RhSi (#198), isolated [100] nanowire with a diameter of 1.69 nm, made, 82-atom Rh41Si41 repeat unit, axial transport at 300 K
functional: r2SCAN meta-GGA
remark: not checked against measurements; partly reconstructed from the ideal cut
ballistic Landauer conductance: 2.74 G₀
ballistic conductance per unit cross-sectional area: 0.0945 ×10¹⁵ S/m²
ballistic conductance per area normalized to the bulk value: 0.988
fraction of bulk conductivity at the same constant scattering time: 0.370

amorphous-phase La2Si2O7, reaction La-O + NH3 → La-NH2 + H-O of one molecule with one La-O bond, at a typical 2.68 Å La–O bond (attacked La with CN = 7 to O, leaving O bound to 1 Si + 3 La, angles 88°, 102° and 105° to the bond), at the saddle point
functional: r2SCAN+rVV10
remark: a learned potential made the glass; other bonds change too; a higher saddle may lie on the way
attacked-La Bader charge: 2.20 e
Bader effective charge of the departing O atom: -1.50 e
Bader charge of the molecule-derived N: -1.39 e
Bader charge of the transferred hydrogen: 0.61 e

reaction Ni(tmeda)Cl2* → NiCl2* + tmeda* on Al/Ni-terminated NiAl(110) precovered with 21.9 Ni per nm², 1.64 nm² cell, tmeda: tetramethylethylenediamine
functional: rev-vdW-DF2
remark: this method missed its lab check on clean surfaces' barriers; the path may rise further; only an estimate, as no saddle converged
transition-state energy relative to the gas-phase reactant: -2.53 eV

Ti2AlC (P63/mmc), Rh migration by the interstitial mechanism
functional: r2SCAN meta-GGA
Rh magnetic moment in the lowest-energy configuration: 0 Bohr magnetons
relaxation volume in the lowest-energy state: 9.5 Å^3
closest Rh-Al contact in the lowest-energy structure: 2.31 angstrom
closest Rh-Ti contact in the lowest-energy structure: 2.60 angstrom

polar orthorhombic (Pca21) ZrO2 with Nd on 6.25% of the cation sites and compensating vacancies on 1.56% of the O sites, (001) thin film, -2% epitaxial strain, one Zr30Nd2O63 SQS supercell, lowest unconstrained path found for ferroelectric switching of 32 f.u.
functional: HSE06 on r2SCAN+rVV10 geometries
remark: not checked against measurements
barrier height for polarization switching: 39.4 meV per formula unit

monoclinic ZrO2, Sc_Zr–Al_Zr, charge -1, spin 1/2, about C1 symmetry, nucleus: Zr with 7 O at 2.06 to 2.31 Å, 4.01 Å from the atom with the most spin
functional: r2SCAN on HSE06 geometries
remark: this charge is never the stable one
⁹¹Zr quadrupole coupling constant CQ: -36.3 MHz
integrated spin magnetization in the atom's Voronoi volume: 0.000 electrons

Ni2Si (Pnma), interstitial He, most stable site, He next to 2 Ni, host Ni displaced off the lattice sites, He taken from He gas
functional: r2SCAN meta-GGA
remark: not checked against measurements
E_sol (no ZPE): 4.77 eV
solution energy E_sol including zero-point energy: 4.90 eV

Hf3≡O• dangling bond near the a-HfO2/1L MoS2 interface, 1.8 Å into the amorphous HfO2 from interface 1, total charge 0, reaction: O-H → bare O + H on a nearby anion
functional: HSE06+D3(BJ) + transition-state theory with a kT/h prefactor
remark: one path at one site in one model; not checked against measurements
order of magnitude, log10(k/s⁻¹), of the forward rate with zero-point vibrational energy correction at 125 °C: 6.1
order of magnitude, log10(k/s⁻¹), of the forward rate with zero-point vibrational energy correction at 400 °C: 9.1
base-10 logarithm of the reverse rate constant (s⁻¹) including zero-point energy at 125 °C: 0.7
base-10 logarithm of the reverse rate constant (s⁻¹) including zero-point energy at 400 °C: 5.9

monoclinic HfO2, Va_O–S_O, charge -1, spin 1/2, on the O site with 3 Hf at a mean 2.08 Å and the O site with 3 Hf at a mean 2.08 Å, about C1 symmetry, nucleus: Hf with 7 O at 2.07 to 2.26 Å, 3.09 Å from the atom with the most spin
functional: DD-PBE0 on HSE06 geometries
remark: hardly checked against measurements for such a metal; this charge is never the stable one; the orbital term is left out, and may be large; the isotropic part lacks core polarization
isotropic hyperfine coupling constant of ¹⁷⁷Hf: -15.6 MHz
¹⁷⁷Hf anisotropic hyperfine parameter b (A∥ = a + 2b): 6.60 MHz

α-cristobalite SiO2(101) with 4.9 single silanols per nm², band of the Hf-N stretch of N bonded to two C and Hf (mixed with the rock of CH3 bonded to N; symmetric N-C stretch of CH3 bonded to N; one mode per cell) at the reacting site after the step O-H* + HfCp(NMe2)3 → O-Hf(NMe2)3* + CpH, 1.6 nm² cell
functional: DFT (PBEsol)
remark: such values missed their lab check in r2SCAN+rVV10; the product may have lower forms
harmonic normal-mode frequency: 526 cm^-1

reaction Ru(Me-amd)2(CO)2(g) + Al(CH3CH(CH2)CH3)3(g) → RuAl(s) + 3 CH3C(CH2)CH3(g) + 4/3 CH3CCH(g) + 4 HCN(g) + 2 CO(g) + 35/6 H2(g), Me-amd: N,N'-dimethylacetamidinate
functional: ωB97M(2) with measured sublimation enthalpies and rev-vdW-DF2's formation energy of the solid
remark: the same calculation in ωB97M-V missed its lab check
reaction enthalpy at 298 K: 9.84 eV

α-GaN, Zn_Ga–Li_Ga, charge state -1, S = 1, approximately Cs symmetry
functional: r2SCAN on HSE06 geometries
net spin magnetization summed over all Ga sites: -0.04 electrons
net spin magnetization summed over all Li sites: 0.05 electrons
net spin magnetization summed over all N sites: 1.96 electrons
net spin magnetization summed over all Zn sites: 0.03 electrons

amorphous Ga-Zn-O with Ga:Zn = 1:1, O atom (bonded to 1 Ga and 2 Zn; 3.45 Å from the defect) at interstitial H (charge -1; as H on metal; nearest metals Zn at 1.6 Å, Zn at 1.8 Å, Ga at 2.9 Å, Zn at 3.2 Å and Zn at 3.3 Å)
functional: HSE06 on r2SCAN geometries
remark: such values missed their lab check; a learned potential made the glass; usually not the lowest form at this charge
electric quadrupole coupling constant C_Q of the O-17 nucleus: 4.38 MHz

Ga2O3 with an amorphous structure, O atom (bonded to 4 Ga; 2.99 Å from the defect) at interstitial H (charge +1; as a hydroxyl; nearest metals Ga at 2.3 Å, Ga at 2.6 Å, Ga at 2.7 Å, Ga at 2.7 Å and Ga at 2.9 Å)
functional: r2SCAN meta-GGA
remark: such values missed their lab check; a learned potential made the glass
electric quadrupole coupling constant C_Q of the O-17 nucleus: -2.41 MHz
EFG asymmetry parameter η: 0.46

a single Pd adatom on bare wurtzite ZnO(10-10)
functional: transition-state theory on HSE06//r2SCAN+rVV10 with r2SCAN+rVV10's prefactor
remark: the same calculation in r2SCAN+rVV10 missed its lab check on barriers
hop frequency per pathway in the second easiest direction at 25 °C: 720 s⁻¹
hop frequency per pathway in the second easiest direction at 100 °C: 54000 s⁻¹
hop frequency per pathway in the second easiest direction at 250 °C: 7.5e+06 s⁻¹
hop frequency per pathway in the second easiest direction at 400 °C: 1.1e+08 s⁻¹

bilayer of GaSe-type GaInTe2 (Te-In-Ga-Te from the bottom) on GaSe-type GaInTe2 (Te-Ga-In-Te from the bottom) sliding from AbbA BccB to AbbA CaaC stacking, sites labeled bottom to top, uppercase for anions and lowercase for cations
functional: optB86b-vdW
remark: not checked against measurements
lattice constant (fixed at the monolayer value): 4.192 angstrom
change in the electrostatic potential step (top vacuum minus bottom vacuum): 70.6 mV
switchable 2D polarisation (half the magnitude of the change in vertical dipole per unit area): 0.313 pC/m
C11 component of the monolayer's 2D stiffness tensor: 50.5 N/m
C12 component of the monolayer's 2D stiffness tensor: 12.1 N/m

In2O3 with an amorphous structure, O atom (neighbours In at 2.12 Å (which has 6 O), In at 2.15 Å (6 O), In at 2.21 Å (6 O)), quenched structure 5, no defects, broadening of 1 eV, energy axis shifted so the ZnO peak matches experiment
functional: r2SCAN with a full core hole
remark: not checked against measurements; a learned potential made the glass
O K-edge absorption cross section at the 1st of 2 peaks: 1.28 Mb
cross section at the 2nd of 2 maxima in the O K-edge NEXAFS: 0.70 Mb

Al migration along the hcp Ru (10-12)[1-210] symmetric tilt GB
functional: DFT (PBEsol)
remark: the same calculation in r2SCAN missed its lab check
substitutional aluminum energy relative to the most stable aluminum state there: 0.00 eV
energy of substitutional Al paired with an Ru-site vacancy, relative to the lowest-energy Al state there: 1.50 eV
relative stability of the Al interstitial/interstitialcy (energy above the lowest-energy Al state there): 4.05 eV

one-layer AlGaSe2Te sheet isostructural with α-In2Se3, atomic layers Se-Al-Te-Ga-Se counted from the bottom, polar start, lower cation fourfold and upper cation sixfold coordinated, relaxed
functional: r2SCAN+rVV10
remark: not checked against measurements; rough, as the gap is nearly or fully closed; the polar form is unstable; another form is lower than the polar one
Ev(Γ) vs. top-surface vacuum level: -5.323 eV
M-point conduction-band minimum (CBM) measured from the upper-surface vacuum level: -5.187 eV

amorphous Ga-Zn oxide (Ga:Zn = 1:2), Ga atom (bonded to 4 O; 3.68 Å from the defect) at an O vacancy (charge +2; the missing O was bonded to 1 Ga and 3 Zn; nearest metals Zn at 2.3 Å, Zn at 2.8 Å, Zn at 3.3 Å, Zn at 3.3 Å and Zn at 3.6 Å)
functional: LAK on r2SCAN geometries
remark: such values missed their lab check; a learned potential made the glass; includes a lasting rearrangement of the glass
NQCC C_Q for Ga-71: -20.8 MHz

Zn(C2H5)2 + CH3 → Zn(C2H4)(C2H5) + CH4 (abstraction, gas phase)
functional: ωB97X-D3(BJ)
Hirshfeld stockholder charge on the first product's zinc atom: 0.46 e
length of the new carbon–hydrogen bond in the second reaction product: 1.10 angstrom
C–H Mayer bond order in the second product (new bond): 1.00
Hirshfeld partial charge q(C) in the second product: -0.17 e

α-Al2O3, Va_Al–Hf_Al, charge -3, spin 1/2, about C1 symmetry, nucleus: Al with 6 O at 1.86 to 1.95 Å, part of the defect, 3.58 Å from the atom with the most spin
functional: PBEsol on HSE06 geometries
integrated spin magnetization in the atom's Voronoi volume: 0.001 electrons

amorphous oxide with a metal composition of In:Ga:Zn = 4:2:3, H atom (neighbours Zn at 1.61 Å (which has 4 O), In at 2.05 Å (5 O); nearest O at 2.49 and 2.54 Å) at an O vacancy with one H 3.5 Å away (charge -1; as H on metal; the missing O was bonded to 3 In and 1 Zn; the metals nearest to the vacant site are In at 1.9 Å, In at 2.2 Å, In at 2.2 Å, In at 2.4 Å and Zn at 2.9 Å)
functional: LAK on r2SCAN geometries
remark: such values missed their lab check, which had only other elements; a learned potential made the glass; it may ionize in a larger cell; metals trap two of the electrons, and in HSE06 such forms are almost never as stable as charge +1
C_Q(²H): 0.066 MHz
EFG asymmetry parameter η: 0.11

reaction of Hf(OH)2Cl2 with H2O to form Hf(OH)3Cl and HCl in the gas phase
functional: PW6B95-D3(BJ)//ωB97X-D3(BJ)
remark: the same calculation in ωB97M-V missed its lab check on transition metals' reaction enthalpies
molar reaction enthalpy ΔrH at T = 298 K: 31.3 kJ mol⁻¹